Computed values

amorphous InGaZnO4 of low density (5.53 g/cm³), Ga atom (neighbours O at 1.80, 1.85 and 1.96 Å; H at 1.56 Å; nearest metal Zn at 2.81 Å; 1.56 Å from the defect) at interstitial H (charge -1; as H on metal; nearest metals Ga at 1.6 Å, In at 2.5 Å, In at 2.5 Å, Zn at 2.6 Å and Ga at 2.6 Å) by LAK ΔSCF on r²SCAN geometries (remark: not checked against measurements; a learned potential made the glass; usually not the lowest form at this charge; without the cell's charged background, about 0.2 eV higher per unit of positive charge) -> ΔBE(Ga 2p) relative to the Ga mean in the defect-free film -0.43 eV
beta-gallium oxide, N-for-O substitution, charge +1, on the O site with 3 Ga at 1.84 to 1.94 Å, atom: Ga with 3 O at 1.83 to 1.87 Å and 1 N at 1.96 Å, 2.0 Å from the defect by r²SCAN ΔSCF (remark: such values missed their lab check, which had only other elements) -> Ga 2p core-level shift relative to the same site in the perfect crystal 0.40 eV, Ga 2p core-level shift with respect to the site-averaged pristine bulk value 0.45 eV, initial-state Ga 2p binding-energy shift with respect to the corresponding site in the pristine crystal 0.54 eV, core-hole screening component of the gallium 2p XPS chemical shift vs. the same crystallographic site in the defect-free crystal -0.14 eV